Calculated properties

- MnFeCo2 (P4/mmm): r2SCAN meta-GGA unit cell dimension a 4.023 Å, cell parameter along the c axis 2.837 Å
- AuCu2SiS4 (I-42m): r2SCAN meta-GGA unit cell dimension a 5.422 Å, cell parameter along the c axis 10.09 Å
- CsNaSb (I4/mmm), As substituting for Sb, 1 in 10: r2SCAN meta-GGA unit cell dimension a 5.501 Å, cell parameter along the c axis 16.46 Å, mean distance between the dopant and its 5 nearest neighbours 2.971 Å, change in cell volume per atom -1.601 %
- Ba3Sr2Pd (Immm): r2SCAN meta-GGA unit cell dimension a 4.494 Å, unit cell dimension b 6.343 Å, cell parameter along the c axis 22.50 Å
- Ni2B (I4/mcm), Al substituting for B, 12.5% Al: r2SCAN meta-GGA unit cell dimension a 5.012 Å, cell parameter along the c axis 4.263 Å, mean distance between the dopant and its 10 nearest neighbours 2.268 Å, change in cell volume per atom 4.683 %
- Ti2GaN (P63/mmc), Nb at the Ga position, 1 in 8: r2SCAN meta-GGA unit cell dimension a 2.989 Å, cell parameter along the c axis 13.45 Å, mean distance between the dopant and its 12 nearest neighbours 2.907 Å, change in cell volume per atom 0.526 %
- La6SnP2Se3 (P-1): r2SCAN meta-GGA unit cell dimension a 4.371 Å, unit cell dimension b 8.771 Å, cell parameter along the c axis 9.786 Å
- Mo2RhCo5 (Amm2), Nb at the Mo position (site 1 of 2), 1 in 8: DFT (PBEsol) unit cell dimension a 4.090 Å, unit cell dimension b 5.159 Å, cell parameter along the c axis 8.837 Å, mean distance between the dopant and its 12 nearest neighbours 2.580 Å, change in cell volume per atom 0.472 %
- HfSe2 (Pca21): HSE06 hybrid DFT unit cell dimension a 6.647 Å, unit cell dimension b 6.338 Å, cell parameter along the c axis 6.430 Å, density 8.250 g cm⁻³, mean nearest-neighbor separation 2.633 Å, average distance d_avg from Hf to the 7 nearest atoms 2.730 Å; vs experimental value: HfSe2 (P-3m1): density = 7.46 g/cm³
- Ta6VRu (I4/mmm), Mo at the vanadium position, 1 in 4: r2SCAN meta-GGA unit cell dimension a 4.536 Å, cell parameter along the c axis 13.10 Å, mean distance between the dopant and its 8 nearest neighbours 2.758 Å, change in cell volume per atom 0.352 %
- Ca5NbN4F2 (Amm2): r2SCAN meta-GGA unit cell dimension a 6.990 Å, unit cell dimension b 9.607 Å, cell parameter along the c axis 5.785 Å
- Sr3YIr8 (Cm): r2SCAN meta-GGA unit cell dimension a 9.391 Å, unit cell dimension b 5.422 Å, cell parameter along the c axis 9.356 Å
- Ra2CdBi2 (C2/c), Zn at the Cd position, 1 in 6: r2SCAN meta-GGA unit cell dimension a 10.66 Å, unit cell dimension b 15.00 Å, cell parameter along the c axis 7.429 Å, mean distance between the dopant and its 4 nearest neighbours 2.914 Å, change in cell volume per atom -0.820 %
- Ge3Si (P3m1): r2SCAN meta-GGA unit cell dimension a 3.957 Å, cell parameter along the c axis 26.01 Å
- W2TiMoTe8 (P3m1): r²SCAN+rVV10 unit cell dimension a 3.585 Å, cell parameter along the c axis 28.24 Å
- Zn3Se2Te (P3m1), Br at the Se position (site 1 of 2), 1 in 8: r2SCAN meta-GGA unit cell dimension a 4.170 Å, cell parameter along the c axis 10.10 Å, mean distance between the dopant and its 4 nearest neighbours 2.723 Å, change in cell volume per atom 2.916 %
- Fe3CoPtNi (P4mm): DFT (PBEsol) unit cell dimension a 2.646 Å, cell parameter along the c axis 10.09 Å, density 11.29 g cm⁻³, mean nearest-neighbor separation 2.473 Å, smallest interatomic separation 2.391 Å
- Ti3PtSi4 (Pm): r2SCAN meta-GGA unit cell dimension a 4.918 Å, unit cell dimension b 3.711 Å, cell parameter along the c axis 6.457 Å
- Gd2Au2Sn (P4/mbm), Sb substituting for Sn, 1 in 6: DFT (PBEsol) unit cell dimension a 7.864 Å, cell parameter along the c axis 3.773 Å, mean distance between the dopant and its 14 nearest neighbours 3.443 Å, change in cell volume per atom 0.199 %
- Sr2MgGa3Sn4 (C222), Bi at the Sn position (site 1 of 3), 1 in 12: r2SCAN meta-GGA unit cell dimension a 7.202 Å, unit cell dimension b 7.006 Å, cell parameter along the c axis 10.75 Å, mean distance between the dopant and its 4 nearest neighbours 2.962 Å, change in cell volume per atom 1.044 %
- Zn2In3MnS8 (R-3m): r2SCAN meta-GGA unit cell dimension a 7.464 Å, cell parameter along the c axis 18.08 Å, density 4.492 g cm⁻³, mean nearest-neighbor separation 2.421 Å, average distance d_avg from In to the 6 nearest atoms 2.606 Å
- Hf3PtCu2Zn3 (P-62m), Cd substituting for Zn, 16.7% Cd: r2SCAN meta-GGA unit cell dimension a 6.923 Å, cell parameter along the c axis 3.567 Å, mean distance between the dopant and its 4 nearest neighbours 2.682 Å, change in cell volume per atom 1.891 %
- TaTi2SnSe8 (P3m1): r²SCAN+D3(BJ) unit cell dimension a 3.605 Å, cell parameter along the c axis 24.56 Å
- monoclinic InTaO4, Ca at the In position, 1 in 4: r2SCAN meta-GGA unit cell dimension a 4.909 Å, unit cell dimension b 5.819 Å, cell parameter along the c axis 5.209 Å, mean distance between the dopant and its 6 nearest neighbours 2.302 Å, change in cell volume per atom 2.495 %